When Zn-site-doped InGaZnO$_{4}$ (R3m, Sb/(Sb + Zn) = 4 at.%, N_Sb = 4.9×10²⁰ cm⁻³) (Ga and Zn ordered into separate layers, periodic C$_{1h}$ impurity centers in the neutral charge state, lattice vectors from r2SCAN before doping, SOC off) is calculated with LAK on r2SCAN geometries (remark: not checked against measurements), the calculated mean energy of the Sb s level in the gap above the valence band edge is 1.30 eV, the calculated Sb-s impurity band bottom relative to E$_{V}$ is 1.17 eV, the calculated top of the antimony s level in the band gap relative to the valence band maximum is 1.33 eV, the degree of filling of the Sb s level within the gap is 100 % and the share on Sb of the Sb s level in the gap is 30 %.